Calculated properties

Formula  Symmetry  Theory  Result
Gd5Sc3O12  P21/c  r2SCAN  minimum optical phonon frequency at q = 0 -31 cm^-1
triclinic LaGdCuTiO6  #1  r2SCAN+U  minimum optical phonon frequency at q = 0 70 cm^-1
Na4Cu2TiSnO8  P-1  r2SCAN+U  minimum optical phonon frequency at q = 0 134 cm^-1
perovskite LaVO3  #62  r2SCAN+U  minimum optical phonon frequency at q = 0 76 cm^-1
MnTiGeO5  Pnnm  r2SCAN+U  minimum optical phonon frequency at q = 0 -80 cm^-1
orthorhombic Na2CdSnS4  #31  r2SCAN+rVV10  minimum optical phonon frequency at q = 0 32 cm^-1; highest zone-centre phonon wavenumber with the longitudinal-optical (LO) correction 387 cm^-1; mean infrared-active phonon frequency 121 cm^-1
monoclinic Cu2Ge3O8  #12  r2SCAN+U  minimum optical phonon frequency at q = 0 153 cm^-1
orthorhombic NaCa2GdFe4Ti8O24  #25  r2SCAN+U  minimum optical phonon frequency at q = 0 54 cm^-1